First-principles data

- (Cl2)(AsF6) (C2/m): r2SCAN+rVV10 electron effective mass for density of states calculations 15 mₑ, NC (300 K) 1.4e+21 cm⁻³, CB1–CB2 separation 2.92 eV, effective mass of a hole (m*h) 11 mₑ, DOS effective mass m*_DOS (holes) 7.5 mₑ, effective density of states in the valence band at room temperature 5.1e+20 cm⁻³
- V4O5(PO4)2 (P1): r2SCAN+U electron effective mass for density of states calculations 5.4 mₑ, NC (300 K) 3.1e+20 cm⁻³, CB1–CB2 separation within the CBM spin channel 0.28 eV, separation between Ec↑ and Ec↓ 0.88 eV, effective mass of a hole (m*h) 9.7 mₑ, DOS effective mass m*_DOS (holes) 6.0 mₑ
- MnP4O12 (Pbcn): r2SCAN+U electron effective mass for density of states calculations 12 mₑ, NC (300 K) 1e+21 cm⁻³, CB1–CB2 separation within the CBM spin channel 0.00 eV, separation between Ec↑ and Ec↓ 0.94 eV, effective mass of a hole (m*h) 28 mₑ, DOS effective mass m*_DOS (holes) 16 mₑ
- C10H10Br2Cl6N2Sn (P2_1/c): r2SCAN+rVV10 electron effective mass for density of states calculations 2.3 mₑ, NC (300 K) 8.5e+19 cm⁻³, CB1–CB2 separation 0.00 eV, effective mass of a hole (m*h) 12 mₑ, DOS effective mass m*_DOS (holes) 10 mₑ, effective density of states in the valence band at room temperature 8.5e+20 cm⁻³
- FeAl(BO3)2 (R-3): r2SCAN+U electron effective mass for density of states calculations 22 mₑ, NC (300 K) 2.7e+21 cm⁻³, CB1–CB2 separation within the CBM spin channel 0.00 eV, effective mass of a hole (m*h) 4.4 mₑ, DOS effective mass m*_DOS (holes) 5.8 mₑ, effective density of states in the valence band at room temperature 3.5e+20 cm⁻³
- LiTlPm2S4 (Cmcm): r2SCAN+rVV10 electron effective mass for density of states calculations 0.99 mₑ, NC (300 K) 2.5e+19 cm⁻³, CB1–CB2 separation 0.00 eV, effective mass of a hole (m*h) 0.97 mₑ, DOS effective mass m*_DOS (holes) 1.1 mₑ, effective density of states in the valence band at room temperature 3.1e+19 cm⁻³
- KZn4AsP2 (R-3m): DFT-r2SCAN electron effective mass for density of states calculations 2.2 mₑ, NC (300 K) 8.1e+19 cm⁻³, CB1–CB2 separation 0.55 eV, effective mass of a hole (m*h) 0.53 mₑ, DOS effective mass m*_DOS (holes) 1.2 mₑ, effective density of states in the valence band at room temperature 3.3e+19 cm⁻³
- La3NpO4Cl4 (P4mm): DFT-r2SCAN electron effective mass for density of states calculations 2.7 mₑ, NC (300 K) 1.1e+20 cm⁻³, CB1–CB2 separation within the CBM spin channel 0.01 eV, separation between Ec↑ and Ec↓ 0.02 eV, effective mass of a hole (m*h) 4.6 mₑ, DOS effective mass m*_DOS (holes) 2.7 mₑ
- NaLi2Nb3N6 (C2/m): DFT-r2SCAN electron effective mass for density of states calculations 1.5 mₑ, NC (300 K) 4.6e+19 cm⁻³, CB1–CB2 separation 0.43 eV, effective mass of a hole (m*h) 0.48 mₑ, DOS effective mass m*_DOS (holes) 1.5 mₑ, effective density of states in the valence band at room temperature 4.6e+19 cm⁻³
- K2CeSe3 (C2/m): r2SCAN+rVV10 electron effective mass for density of states calculations 29 mₑ, NC (300 K) 3.9e+21 cm⁻³, CB1–CB2 separation 0.00 eV, effective mass of a hole (m*h) 4.5 mₑ, DOS effective mass m*_DOS (holes) 12 mₑ, effective density of states in the valence band at room temperature 9.8e+20 cm⁻³
- CdCrF6 (R-3): r2SCAN+U electron effective mass for density of states calculations 8.2 mₑ, NC (300 K) 5.9e+20 cm⁻³, CB1–CB2 separation within the CBM spin channel 2.61 eV, separation between Ec↑ and Ec↓ 1.54 eV, effective mass of a hole (m*h) 8.6 mₑ, DOS effective mass m*_DOS (holes) 12 mₑ
- Ba6Te2Se3S (C2/m): r2SCAN+rVV10 electron effective mass for density of states calculations 0.95 mₑ, NC (300 K) 2.3e+19 cm⁻³, CB1–CB2 separation 0.46 eV, effective mass of a hole (m*h) 0.73 mₑ, DOS effective mass m*_DOS (holes) 0.89 mₑ, effective density of states in the valence band at room temperature 2.1e+19 cm⁻³
- Na2YbWO4(PO4) (Ibca): DFT-r2SCAN electron effective mass for density of states calculations 27 mₑ, NC (300 K) 3.5e+21 cm⁻³, CB1–CB2 separation within the CBM spin channel 0.00 eV, separation between Ec↑ and Ec↓ 3.89 eV, effective mass of a hole (m*h) 37 mₑ, DOS effective mass m*_DOS (holes) 14 mₑ
- Na2AgU2Se6 (C2/m): r2SCAN+rVV10 electron effective mass for density of states calculations 3.2 mₑ, NC (300 K) 1.5e+20 cm⁻³, CB1–CB2 separation within the CBM spin channel 0.02 eV, effective mass of a hole (m*h) 1.4 mₑ, DOS effective mass m*_DOS (holes) 2.3 mₑ, effective density of states in the valence band at room temperature 8.7e+19 cm⁻³
- TeOF2 (Pca21): r2SCAN+rVV10 electron effective mass for density of states calculations 0.91 mₑ, NC (300 K) 2.2e+19 cm⁻³, CB1–CB2 separation 0.21 eV, effective mass of a hole (m*h) 4.0 mₑ, DOS effective mass m*_DOS (holes) 7.7 mₑ, effective density of states in the valence band at room temperature 5.4e+20 cm⁻³
- Na2PuBr5 (Cmcm): r2SCAN+rVV10 electron effective mass for density of states calculations 6.8 mₑ, NC (300 K) 4.5e+20 cm⁻³, CB1–CB2 separation within the CBM spin channel 0.00 eV, separation between Ec↑ and Ec↓ 1.66 eV, DOS effective mass m*_DOS (holes) 17 mₑ, effective density of states in the valence band at room temperature 1.7e+21 cm⁻³